Computed values

Experiment gives KBr (Fm-3m) at ambient pressure a band gap of 7.5 eV.
Q: What does B3LYP give for NaCl-type KBr (at p = 1 GPa)?
A: The calculated smallest direct gap is 6.056 eV.